Simulation summary

α-cristobalite SiO2(101) with 4.9 single silanols per nm², band of the antisymmetric C-H stretch of CH3 bonded to Ga (4 modes per cell) at the reacting site after the step O-SiMe3* + GaMe3 → O-GaMe2* + SiMe4 (earlier: SiMe3(NMe2) binds at O-H and loses NMe2 as HNMe2), 1.6 nm² cell; r²SCAN+rVV10 (remark: the product may have lower forms); mean bond length ⟨r⟩ of the stretching bonds 1.092 Å; longitudinal interatomic force constant (Cartesian IFC) of the bond 30.5 eV/Å²